| compound | symmetry | case | functional | remark | result |
|---|---|---|---|---|---|
| Mn4Fe2PbSn | P-4m2, #115 | - | DFT (PBEsol) | not the ground state | calculated band gap 0.00 eV |
| TaPt2S3Se3 | Cm, #8 | +3.6% biaxial strain in the (100) plane | SG4 | - | density of states within about 0.2 eV of the Fermi level 0.517 states/eV per atom |
| Au6NiBi | P4/mmm, #123 | - | PET-OMat-S (machine-learned potential) | - | elastic constant C44 2.08 GPa; Poisson's ratio (Hill average) 0.475; longitudinal speed of sound in a polycrystal 2.696 km/s; transverse speed of sound in a polycrystal 0.590 km/s; elastic Debye temperature 75.69 K |
| HfCuIn | P-62m, #189 | - | DFT (PBEsol) | - | energy of formation -0.20 eV per atom |
| Ba4Zr3O10 | I4/mmm, #139 | at 12 GPa | r2SCAN meta-GGA | - | volume 14.6 Å³ per atom |
| ordered Cd0.8Hg0.2O | C2/m, #12 | +2.4% biaxial strain in the (001) plane | DFT (PBEsol) | - | energy relative to the unstrained cell 7.237 meV/atom; mean in-plane stress, positive in tension 3.614 GPa |
| Co3Ni2 | R-3m | - | HSE06 hybrid DFT | - | energy of formation -0.09 eV per atom |
| chalcopyrite AgGaS2 | I-42d, #122 | +3% uniaxial strain along [100], other dimensions held | SOGGA11 | - | energy relative to the unstrained cell -9.170 meV/atom; uniaxial stress, positive in tension 0.736 GPa |
| Ti4RuFe3 | P4/mmm, #123 | - | PET-OMat-S (machine-learned potential) | - | volume 13.4 Å³ per atom |
| CO2 | P4_2/mnm, #136 | at 0.5 GPa | PET-OMAD-S+D3(BJ) (machine-learned potential) | - | lowest optical phonon at the zone centre (negative if imaginary) 97.17 cm⁻¹ |
| Cu3Sn2Sb | P4/mmm, #123 | - | PET-OMAD-S (machine-learned potential) | - | elastic constant C11 90.24 GPa; elastic constant C12 80.55 GPa; elastic constant C13 78.68 GPa; elastic constant C33 90.31 GPa; elastic constant C44 1.26 GPa |
| NbNi2Al3 | P4/mmm, #123 | - | DFT (PBEsol) | - | calculated band gap 0.00 eV |
| Sr3LaSe4 | Cmmm | - | HSE06 hybrid DFT | - | density of states within about 0.2 eV of the Fermi level 0.237 states/eV per atom |
| C10H6Se2 | P-1, #2 | - | r2SCAN+D3(BJ) | - | energy of formation 0.07 eV per atom |
| Rb3ClBr2 | P-3m1, #164 | - | HSE06 hybrid DFT | - | elastic constant C33 19.54 GPa; elastic constant C44 10.15 GPa; Poisson's ratio (Hill average) 0.274; longitudinal speed of sound in a polycrystal 2.715 km/s; transverse speed of sound in a polycrystal 1.514 km/s; elastic Debye temperature 146.1 K |
| Mn2S3 | R-3c | at 6 GPa | mBEEF | - | net moment 0.00 μB per atom |